| formula | system | method | remark | E_seg at the most stable segregation site, relative to a substitutional site in bulk NiAl (negative if bound) [eV] |
|---|---|---|---|---|
| Cl substituting for Al at the Σ3 (111)[1-10] symmetric tilt grain boundary in CsCl-type NiAl | one solute atom per 0.57 nm² | r²SCAN | not checked against measurements | -1.01 |